Crystal & Space group & Method & D(EF) [per eV per atom] \\
\hline
LiTl & Cmce, No. 64 & DFT-r2SCAN & 0.33 \\
Rh2VO6 & P321 & DFT-r2SCAN & 0.39 \\
Sc4MgRh & F-43m & DFT-r2SCAN & 1.03 \\
YCu2Sn2 & P4/nmm, No. 129 & DFT-r2SCAN & 0.30 \\
CaNiIrGe2 & I-4m2, No. 119 & DFT-r2SCAN & 0.41 \\
Mn2CrSi & Fm-3m, No. 225 & DFT-r2SCAN & 0.94 \\
VRh6Pt5 & Cmmm, No. 65 & DFT-r2SCAN & 1.00 \\
Th2Cu & I4/mcm, No. 140 & DFT-r2SCAN & 1.10 \\
ScCu2 & I4/mmm, No. 139 & DFT-r2SCAN & 0.36 \\
ZrNiGa & P-62m, No. 189 & DFT-r2SCAN & 0.29 \\
SmPt2Si2 & P4/nmm, No. 129 & DFT-r2SCAN & 0.45 \\
MgIn4Sn & P-6m2, No. 187 & DFT-r2SCAN & 0.44 \\
Y8As3PSe4 & R-3m, No. 166 & DFT-r2SCAN & 0.36 \\
Ba2AuGeSi2 & Fmmm, No. 69 & DFT-r2SCAN & 0.15 \\
MgZrPd & P-62m & DFT-r2SCAN & 0.79 \\
Pr2Co12P7 & P-6, No. 174 & DFT-r2SCAN & 0.39 \\